Computed values

At the r2SCAN+rVV10//rev-vdW-DF2 level, the reaction Al(CH3)3(g) + 1/3 [CuI]3(g) → Cu(s) + Al(CH3)2I(g) + CH3(g) (remark: this method missed its lab check, putting depositions too far uphill) shows a ΔE_rxn (electronic) of 0.52 eV, a Gibbs free energy of reaction at 200 °C and 1 bar partial pressure of each gas of 0.04 eV, a Gibbs free energy of reaction at 300 °C and 1 bar partial pressure of each gas of -0.05 eV and a Gibbs free energy of reaction at 400 °C and 1 bar partial pressure of each gas of -0.13 eV.